DFT results

| Compound | Space group | System | Method | Remark | Spin polarization near the Fermi level [%] |
|---|---|---|---|---|---|
| Ni2PdPtFe2(110) surface | P4/mmm | 3.7 Å thick film | PBEsol | doubtful | -66.63 |